Simulation summary

evGW@r2SCAN predicts that the neutral Se vacancy (site 3 of 3) in ordered MoS$_{0.5}$Se$_{1.5}$ in Pmm2 (periodic cell with 48 atoms) has a theoretical maximum gap around the Fermi energy of 1.143 eV and a theoretical HOMO-LUMO energy gap ΔE$_{HL}$ of 1.143 eV.

r2SCAN predicts that Co substituting for Cd in chalcopyrite CdSnAs2 in I-42d (1 in 8) has an energy of substitution of 1.6 eV.

PET-OMat-S+D3(BJ) (machine-learned potential) predicts that Ga incorporated on the Al sublattice in rhombohedral AlLaO$_3$ (1 out of 8) has an energy of substitution of 3.4 eV.

PBEsol predicts that Fe substituting for Co in SrCo2Ga3 in Cmcm (1 in 8) (remark: doubtful: it relaxed to a cell whose proportions differ from the given one's by over 8%) has a DOS near E$_F$ (about ±0.4 eV) of 0.736 states/eV per atom, a degree of spin polarisation around E$_F$ of -9.03 %, a total magnetic moment per cell of 2.203 μB and a highest spin magnetic moment among all atomic sites of 1.746 μB.